[LAK on r2SCAN geometries] a-InGaO (In:Ga = 1:5), O atom (bonded to 1 In and 2 Ga; 3.66 Å from the defect) at interstitial H (charge +1; as a hydroxyl; nearest metals Ga at 2.3 Å, Ga at 2.5 Å, Ga at 2.6 Å, Ga at 3.0 Å and Ga at 3.2 Å) (remark: such values missed their lab check; a learned potential made the glass): C_Q(¹⁷O) = 5.03 MHz
[r2SCAN] amorphous In-Ga-Zn-O (In:Ga:Zn = 1:3:6), O atom (bonded to 1 Ga and 3 Zn; 3.18 Å from the defect) at an O vacancy (charge +2; the missing O was bonded to 1 Ga and 3 Zn; nearest metals Zn at 2.3 Å, Zn at 2.5 Å, Zn at 2.6 Å, Ga at 2.8 Å and Zn at 3.2 Å) (remark: not checked against measurements; a learned potential made the glass; includes a lasting rearrangement of the glass; without the cell's charged background, about 0.2 eV higher per unit of positive charge; with the core hole its sign may differ): O 1s XPS binding energy shift (initial-state approximation) referenced to the mean of all O sites in the defect-free film = 0.37 eV, initial-state O 1s core-level binding energy shift relative to the same atom in the defect-free structure = 0.12 eV
[RPBE//rev-vdW-DF2] bond-breaking step CH3CH2OH* → CH3CH2O* + hydrogen adatom on iridium (111) with a preadsorbed CH2CHCH2 density of 2.9 nm⁻², in-plane cell area 1.03 nm² (remark: not checked against measurements; the layer rearranges into a higher form than its reference, and a lower one may exist): reaction energy with each species adsorbed separately = 0.67 eV
[ωB97X-D3(BJ)] gaseous Hf(OMe)4(SMe2)⁻, doublet, in loosely held pieces, anion of: (dimethyl sulfide)tetramethoxohafnium: Hirshfeld charge on Hf = 0.70 e, Hf Hirshfeld spin population = 0.03